DFT results

| Crystal | System | Theory | Remark | Al 2p3/2 binding energy shift relative to the substrate peak [eV] |
|---|---|---|---|---|
| bare, unpassivated (0001) surface of the α polymorph of Al2O3 | surface Al atom (bonded to 3 O, and to Cl of the adsorbate; 0.3 Å above the adsorbate-free surface's top heavy atom) beside intact adsorbed WOCl4, at a coverage of 0.73/nm² | PBEsol ΔSCF on r2SCAN+rVV10 geometries | its lab check passed, but had no case like this; partly dissociated, with a bond stretched by over 18%; at best metastable, as a reacted form is lower; a bond of the surface opens | 0.22 |